DFT results

Formula; Space group; Case; Method; Result
monoclinic Br2FNb; C2/m; -; r2SCAN, for the best-conducting or the mean polarisation; "photon energy at which the interband ε2 reaches 1 for the best-conducting or the mean polarization 4.63 eV; lowest plasmon energy for the most conductive or the average polarisation 1.49 eV"
tetragonal SiTeZr; P4/nmm; -; r2SCAN; "phonon-limited resistivity along the most conductive direction at 300 K 13.14 μΩ-cm; electrical resistivity anisotropy ratio (max/min) 12.77; ρph(77 K) from Ziman's formula with r2SCAN 2.03 μΩ-cm; r2SCAN relative temperature coefficient of the electron-phonon resistivity, d(ln ρ)/dT, at 300 K 0.394 % per K; Drude relaxation time at 300 K (r2SCAN) 21.1 fs; plasma energy ħω_p (r2SCAN) 3.50 eV"
tetragonal intermetallic NaInBi2; P4/mmm; -; r2SCAN; mean atomic volume 28.9 Å3/atom
tetragonal BaCuCl (barium copper chloride); P4/nmm; -; HSE06; calculated energy band gap 1.24 eV
hexagonal PSiTi2; P63/mmc; -; r2SCAN; mean atomic volume 16.0 Å3/atom
Sr2Nb2O7; Cmc21; -; a switching path (energies and Berry phases in LDA); ideal polarisation reversal field 2.3 MV/cm
BeB2; P63/mmc; -; r2SCAN; mean atomic volume 6.5 Å3/atom
tetragonal Ti3SnH (titanium tin hydride); P4/mmm; -; r2SCAN; formation enthalpy -0.44 eV atom⁻¹
orthorhombic Rb4MgMoN4 (rubidium magnesium molybdenum nitride); I222; -; r2SCAN with independent particles and HSE06's gap, at long wavelengths; "IPA birefringence Δn(0) in the static limit 0.179; index of refraction n(λ → ∞) at the independent-particle level 2.08"
cubic MoMnGe (molybdenum manganese germanide); F-43m; -; r2SCAN, from the Fermi surface; direction-averaged plasma frequency 4.30 eV
Y2Rh3Si; R-3m; -; PBEsol with the coupling to phonons; electronic specific heat coefficient γ 11.13 mJ/(mol K²)
rhombohedral LuAgMgS3 (lutetium silver magnesium sulfide); R3m; gap: HSE06, wavelength: 589, thickness: 500; an independent-particle absorption spectrum (PBEsol, shifted to HSE06's gap); "calculated offset of the absorption edge above Eg 0.90 eV; refractive index at 589 nm 2.74; birefringence Δn at 589 nm 0.109"
Cu3VSe4; P-43m; -; r2SCAN, averaged at 300 K; avg. mh* 0.76 m0
LaMg2As2; P-3m1; -; phonons alone in PBEsol, at 300 K; electron λ_mfp(300 K) 5.6 nm
Ag2GeMoO6; R3; -; r2SCAN; formation enthalpy -1.38 eV atom⁻¹
tetragonal ordered K0.5Na0.5AlO2; I-4; -; r2SCAN; εs 8.6
FeCu2Be3; P4/mmm; -; r2SCAN; mean atomic volume 9.5 Å3/atom
CaAuCd; Pnma; -; r2SCAN; mean atomic volume 23.5 Å3/atom
monoclinic ordered Hf0.5Ti0.5O2; P2/c; -; r2SCAN+rVV10; mean atomic volume 10.4 Å3/atom
orthorhombic Na2SrCdSb2 (sodium strontium cadmium antimonide); Pmc21; -; G0W0@r2SCAN (with r2SCAN's spin-orbit coupling added); "calculated lowest direct energy gap at the G0W0 level including spin–orbit interaction 0.81 eV; calculated G₀W₀+SOC gap difference Eg(direct) − Eg(fundamental) 0.00 eV"
orthorhombic I2Pd2Te; Cccm; -; HSE06; calculated minimum direct band gap 0.71 eV
AgCd2AlTe4; I-42m; -; r2SCAN+rVV10, averaged at 300 K; avg. mh* 0.70 m0
tetragonal Cu2SiTe4Zn; I-4; -; HSE06; formation enthalpy -0.32 eV atom⁻¹
CHf2Sn MAX phase; -; -; PBEsol; "phonon-limited resistivity along the most conductive direction at 300 K 12.48 μΩ-cm; electrical resistivity anisotropy ratio (max/min) 1.82; electron-phonon resistivity at 77 K in the Ziman approximation 2.34 μΩ-cm; phonon-limited TCR at 300 K 0.381 % per K; Drude scattering time τ at 300 K 12.9 fs; plasma frequency (PBEsol) 5.08 eV"